Crystal & Case & Functional & Ga 4p character of the excess-electron orbital in the relaxed anion [%] & Ga 4s character of the excess-electron orbital in the relaxed anion [%] & C 2p character of the excess-electron orbital in the relaxed anion [%] & H 1s character of the excess-electron orbital in the relaxed anion [%] & Fraction of the relaxed anion's excess-electron orbital outside the occupied free-atom shells [%] & rms radius of the added electron's orbital at the anion equilibrium geometry [Å] \\
\hline
gaseous GaCpMe2 & name: (cyclopentadienyl)dimethylgallium & ωB97M-V//ωB97X-D3(BJ) & 48 & 18 & 17 & 6 & 8 & 2.4 \\